| compound | space group | theory | V/N [Å^3/atom] |
|---|---|---|---|
| PtTe5 | P-1 | HSE06 hybrid DFT | 30.0 |
| TiVGe | I4/mmm | MACE-MPA-0 (machine-learned potential) | 15.1 |